- Ir2NiO6 in P42/mnm, No. 136: r²SCAN net magnetic moment 0.18 μB per atom
- Pb2HfRuO6 in I4/m, (100) surface, 11.3 Å film: HSEsol net magnetic moment 0.20 μB per atom
- Mn3Si (trimanganese silicide) in Pmmn, No. 59, (1 0 0) facet, 10.2 Å thick film: r²SCAN net magnetic moment 1.66 μB per atom
- (0 0 1)-oriented Ir2Ni surface in Pnma, No. 62, 3.9 Å thick film: LDA net magnetic moment 0.40 μB per atom